We ran DFT-HSE06 on the V<sub>Rh</sub><sup>0</sup> defect in Ni<sub>2</sub>PdRhGe<sub>2</sub> (P4mm) (supercell of 24 atoms) and found that its electronic density of states near the Fermi level (within about 0.4 eV) is 0.237 states/eV per atom.

When the Cl<sub>S</sub> defect (3-fold site) in a sheet of ZrS<sub>3</sub> (zirconium trisulfide) (16.7% Cl doping) is calculated with DFT-HSE06 (remark: doubtful: the k-mesh, or the interpolation on it, may be too coarse), the WF is 5.3 eV.

When a two-dimensional structure of CrSCl (chromium sulfide chloride) (Pmmn) (1 monolayer) is calculated with r2SCAN+rVV10, the cleavage energy is 0.3 J m⁻².

We ran DFT-PBEsol on a (100)-oriented Al<sub>2</sub>GaAuLa surface (Imm2) (t<sub>film</sub> = 4.3 Å) (remark: doubtful) and found that its electronic density of states near the Fermi level (within about 0.2 eV) is 0.589 states/eV per atom.

We ran SevenNet-0 (machine-learned potential) on Co<sub>8</sub>FeY<sub>2</sub>Lu (R3m) and found that its modulus of rigidity (Hill average) is 32.03 GPa, its Young's modulus (Voigt–Reuss–Hill average) is 87.08 GPa, its highest phonon frequency at q = 0 for the cell used in the calculation is 272.3 cm-1, its mixing enthalpy with respect to R-3m LuY<sub>2</sub>Fe<sub>9</sub> and R-3m LuY<sub>2</sub>Co<sub>9</sub> is -13.19 meV atom⁻¹, its Poisson's ratio (Hill) is 0.359 and its aggregate compressional wave velocity V<sub>P</sub> is 4.155 km s⁻¹.

When a (100)-oriented Co<sub>2</sub>Ti<sub>2</sub>Y surface (I4/mmm) (t<sub>film</sub> = 4.1 Å) is calculated with DFT-PBEsol, the WF is 3.2 eV.

When MoZr<sub>2</sub>HfC<sub>4</sub> (C2/m) is calculated with PET-OMat-S (machine-learned potential), the bulk modulus K is 246 GPa.

We ran DFT-HSE06 on the (100) surface of Mg2Zn3S4Se (Imm2) (7.8 Å film) and found that its EA is 3.1 eV.

We ran DFT-HSE06 on the Sn<sub>Te</sub><sup>0</sup> defect (site 3 of 3) in Sn<sub>4</sub>GeTe<sub>5</sub> (C2/m) (30-atom supercell, elemental reference states) (remark: doubtful: it includes the strain energy of another functional's geometry) and found that its defect formation enthalpy ΔH<sub>f</sub> is 1.4 eV.

When CsTiSeS2 (P-1) is calculated with HSEsol+SOC, the calculated lowest direct bandgap is 1.769 eV.

When Co<sub>3</sub>Fe<sub>2</sub>Mn<sub>3</sub> (Pmm2) is calculated with rev-vdW-DF2 (remark: doubtful: it includes the strain energy of another functional's geometry), the enthalpy of formation is 0.0 eV per atom.

When a (11-20)-oriented CuLuSi surface (P6<sub>3</sub>/mmc) (t<sub>film</sub> = 6.1 Å) is calculated with DFT-HSE06, the WF is 4.4 eV.